DFT results

| Crystal | Space group | Case | Theory | Remark | Result |
|---|---|---|---|---|---|
| monoclinic hafnium oxide | - | Sc<sub>Hf</sub>–Y<sub>Hf</sub> | HSE06 hybrid DFT | the host may rearrange around Sc_Hf–Y_Hf(+2) | net spin moment (charge +2) 2 μB |
| orthorhombic ordered In<sub>0.5</sub>Al<sub>0.5</sub>N | Pna2<sub>1</sub> | N diffusion via vacancies, ion charge: -3, path: the easiest | HSE06 on a learned potential's paths | - | migration barrier 1.92 eV |
| tetragonal CuLiO | I4/mmm | C<sub>O</sub> defect, in the growth that favours it most | r2SCAN with HSE06 band edges | - | formation energy with Fermi level in mid gap 7.55 eV |
| rhombohedral CrIn<sub>3</sub>F<sub>6</sub>(12-32) | R-3 | In-terminated, with F (out of InF<sub>2</sub>), F, InF (out of InF<sub>2</sub>), 2 F and F beneath, from the bulk band edges | r2SCAN+U | - | ionization energy 5.1 eV |